First-principles data

r2SCAN+U and HSE06 run on Mg2MnTaO6 (magnesium manganese tantalum oxide) [P1] finished: largest thickness-shear coupling k² = 3.4 %, maximum e31,f = 1.21 C/m2, energy harvesting figure of merit in the optimum orientation = 8.3 GPa